{"compound": "MgZrZn2", "space_group": "P4/mmm", "system": "(110) surface, 4.4 Å film", "method": "r2SCAN", "surface energy [J/m²]": 1.23}
{"compound": "tetragonal Au₂Ti", "space_group": "No. 139", "system": "substitutional Mg on the Au site (Mg_Au), 25% Mg substitution", "method": "LDA", "remark": "doubtful: the cells may differ in a second way, such as a distortion that only some of them made, so their differences needn't come from the stated change", "density of states within about 0.4 eV of the Fermi level [states/eV per atom]": 0.997, "net spin moment of the cell [μB]": 0.011, "largest spin moment on one atom [μB]": 0.005, "spin polarisation near the Fermi level [%]": 9.36}
{"compound": "hexagonal AgInNi₂", "space_group": "No. 187", "method": "r2SCAN", "density of states within about 0.4 eV of the Fermi level [states/eV per atom]": 0.909}
{"compound": "tetragonal CuNi₈", "space_group": "No. 139", "method": "PET-OMat-S (machine-learned potential)", "elastic constant C44 [GPa]": 121.8, "Poisson's ratio (Hill average)": 0.311, "longitudinal speed of sound in a polycrystal [km/s]": 5.884, "transverse speed of sound in a polycrystal [km/s]": 3.082, "elastic Debye temperature [K]": 463.4}
{"compound": "pyrite-type GeN₂", "system": "substitutional Be on the Ge site (Be_Ge), 1 of 16 replaced", "method": "HSE06", "calculated widest gap near the Fermi level [eV]": 3.643, "calculated gap between filled and empty levels [eV]": 0.000}
{"compound": "orthorhombic ordered ScTe₀.₂₅Se₀.₇₅", "space_group": "No. 47", "system": "neutral Sc vacancy (V_Sc) (site 3 of 3), 32-atom supercell, elemental reference states", "method": "HSE06", "remark": "doubtful: it includes the strain energy of another functional's geometry", "formation energy [eV]": -0.08}
{"compound": "rhombohedral CoGe₄Pt", "space_group": "No. 166", "system": "substitutional Ni on the Pt site (Ni_Pt), 1 of 4 replaced", "method": "r²SCAN-L", "remark": "doubtful: it includes the strain energy of another functional's geometry", "substitution energy [eV]": 0.48}
{"compound": "(110) monoclinic F₃Ir₂O₂ surface", "space_group": "No. 15", "system": "t_film = 8.7 Å", "method": "r²SCAN+D3(BJ)", "work function [eV]": 5.72}
{"compound": "tetragonal HgO₂Rb₂", "space_group": "No. 139", "system": "substitutional N on the O site (N_O), 1 of 18 replaced", "method": "HSE06", "calculated gap between filled and empty levels [eV]": 2.137, "net spin moment of the cell [μB]": 1, "largest spin moment on one atom [μB]": 0.599}
{"compound": "monoclinic BaSb₂SnZn", "space_group": "No. 9", "method": "AM05", "density of states within about 0.4 eV of the Fermi level [states/eV per atom]": 0.139}
{"compound": "scheelite-type BaWO4", "space_group": "I41/a", "system": "Mn substituting for W, 1 in 4", "method": "r2SCAN", "substitution energy [eV]": 4.34}
{"compound": "Ga4NPAs2", "space_group": "I-42m", "system": "(100) surface, 13.3 Å film", "method": "r2SCAN", "mean distance to the nearest neighbour [Å]": 2.142, "distance between the film's outermost nuclei [Å]": 11.35, "shortest distance between two atoms [Å]": 1.896}
{"compound": "(10-11) rhombohedral Co₂Ir₃ surface", "space_group": "No. 166", "system": "t_film = 9.2 Å", "method": "PET-OMat-S (machine-learned potential)", "surface energy [J/m²]": 2.59}
{"compound": "Ta6VC7", "space_group": "R-3m", "method": "PBEsol", "formation energy [eV per atom]": -0.65}
{"compound": "monoclinic AsGa₅InN₅", "space_group": "No. 8", "method": "r²SCAN+D3(BJ)-ATM", "density of states within about 0.4 eV of the Fermi level [states/eV per atom]": 0.043}
{"compound": "hexagonal Pd₅Sr₄Zn₃", "space_group": "No. 187", "system": "neutral Zn vacancy (V_Zn) (site 1 of 2), 36-atom supercell", "method": "r2SCAN", "mean outward shift of the defect site's first shell of neighbours [Å]": 0.105, "largest shift of a host atom [Å]": 0.105}
{"compound": "wolframite-type magnesium molybdate", "method": "PBEsol", "static dielectric constant": 15.0, "observed": "MgMoO4 (C2/m): static permittivity = 7.07 (ceramic, microwave frequency)"}
{"compound": "rhombohedral Cr₃GaSe₈Ti", "space_group": "No. 160", "system": "neutral interstitial Ga (Gaᵢ), 26-atom supercell", "method": "r2SCAN", "remark": "doubtful: the moment doesn't fit the electron count, so bands are partly filled on this k-mesh", "net spin moment of the cell [μB]": 18.74, "largest spin moment on one atom [μB]": 3.043}
{"compound": "hexagonal AuHfIn", "space_group": "No. 187", "system": "substitutional Ge on the In site (Ge_In), 1 of 12 replaced", "method": "WC", "remark": "doubtful: it includes the strain energy of another functional's geometry", "substitution energy [eV]": -0.36}
{"compound": "antiperovskite Ca₃OSn", "space_group": "No. 221", "system": "substitutional In on the Ca site (In_Ca), 1 of 21 replaced", "method": "HSE06", "calculated widest gap near the Fermi level [eV]": 0.471, "calculated gap between filled and empty levels [eV]": 0.000}
{"compound": "Ta4InC2As", "space_group": "P-6m2", "system": "Si substituting for As, 1 in 4", "method": "PBEsol", "density of states within about 0.4 eV of the Fermi level [states/eV per atom]": 0.377}
{"compound": "orthorhombic sodium trifluorocuprate (NaCuF₃)", "space_group": "No. 62", "system": "(001) surface, t_film = 8.1 Å", "method": "SOGGA", "magnetic moment [μB per atom]": 0.05}
{"compound": "CaMg6ZnO8", "space_group": "P4/mmm", "system": "neutral Li interstitial, 32-atom cell, from the pure elements", "method": "optB88-vdW", "remark": "doubtful: it includes the strain energy of another functional's geometry", "formation energy [eV]": 3.82}
{"compound": "monoclinic CaCu₂Mg₂", "space_group": "No. 12", "method": "r²SCAN-L", "density of states within about 0.4 eV of the Fermi level [states/eV per atom]": 0.453}
{"compound": "monoclinic InSbSe", "space_group": "No. 6", "system": "freestanding sheet, 4 layers thick", "method": "HSE06+D3", "mean distance to the nearest neighbour [Å]": 2.694, "height between the outermost atoms [Å]": 26.32, "mean spacing of the layers [Å]": 7.359}
{"compound": "tetragonal AgAlPdPt", "space_group": "No. 99", "system": "neutral Pt on the Al site (Pt_Al), 32-atom supercell, elemental reference states", "method": "r2SCAN", "formation energy [eV]": 2.29}
{"compound": "HfIn₂", "system": "slab model of the (001) surface, thickness ≈ 13 Å, Zn substituted for the outermost In", "method": "HSE06", "density of states within about 0.2 eV of the Fermi level [states/eV per atom]": 0.401}
{"compound": "monoclinic Ge₃MoSi₃W₂", "space_group": "No. 8", "system": "neutral Ge vacancy (V_Ge) (next to 2 Ge, 2 Mo, 3 Si and 3 W), 27-atom supercell", "method": "optB88-vdW", "density of states within about 0.4 eV of the Fermi level [states/eV per atom]": 0.349}
{"compound": "(100) tetragonal AgLaSb₂ surface", "space_group": "No. 129", "system": "t_film = 8.8 Å", "method": "r²SCAN+D3(BJ)", "remark": "doubtful", "density of states within about 0.2 eV of the Fermi level [states/eV per atom]": 0.179}
{"compound": "Y2Al3Si2", "space_group": "C2/m", "method": "PBEsol", "density of states within about 0.4 eV of the Fermi level [states/eV per atom]": 0.289}
{"compound": "AgInSe2", "space_group": "R-3m", "system": "Cu substituting for Ag, 1 in 7", "method": "PBEsol", "density of states within about 0.4 eV of the Fermi level [states/eV per atom]": 0.383}
{"compound": "Tl2Cu2GeTe4", "space_group": "Fmm2", "method": "HSE06", "volume [Å³ per atom]": 28.4}